{"formula": "Ru(hfac)2(CO)2 adsorbed on Ru(0001) precovered with 15.7 Zn per nm²", "case": "1.59 nm² cell, hfac: hexafluoroacetylacetonate", "xc": "optB88-vdW//rev-vdW-DF2", "remark": "the same calculation in rev-vdW-DF2 missed its lab check on clean surfaces; the clean surface was searched harder than the layer; it binds differently on the clean surface", "change in adsorption energy from the clean surface (positive if weaker) [eV]": 2.82}
{"formula": "CH3CHOH* on Ir(111) bearing 2.5 pre-adsorbed N,N′-dimethylacetamidinate (Me-amd) ligands per nm²", "case": "1.61 nm² cell, Me-amd: N,N'-dimethylacetamidinate", "xc": "rev-vdW-DF2", "remark": "this method missed its lab check on clean surfaces; the clean surface's cell may differ in width", "change in adsorption energy from the clean surface (positive if weaker) [eV]": 0.22}
{"formula": "CH2OH adsorbed on Mo(110) precovered with 1.1 PhMe per nm²", "case": "1.75 nm² cell", "xc": "optB88-vdW//rev-vdW-DF2", "remark": "the same calculation in rev-vdW-DF2 missed its lab check on clean surfaces; the clean surface's cell may differ in width", "change in adsorption energy from the clean surface (positive if weaker) [eV]": 0.28}
{"formula": "N2H4* on Rh(211) at an EtCp precoverage of 1.7 nm⁻²", "case": "1.78 nm² cell", "xc": "rev-vdW-DF2", "remark": "this method missed its lab check on clean surfaces; the clean surface's cell may differ in width", "change in adsorption energy from the clean surface (positive if weaker) [eV]": 0.33}